DFT results

1. Janus SnSSe in P3m1: rSCAN (remark: doubtful: it includes the strain energy of another functional's geometry) energy relative to the Cc structure -45.63 meV/atom
2. LiAsSe₂ in C2/m, monoclinic: PBE (remark: doubtful: it includes the strain energy of another functional's geometry) energy relative to the Cc structure 13.89 meV/atom
3. α-quartz SiO₂ in P3₂21, trigonal: r2SCAN (remark: doubtful: it includes the strain energy of another functional's geometry) energy relative to the Cc structure -7.07 meV/atom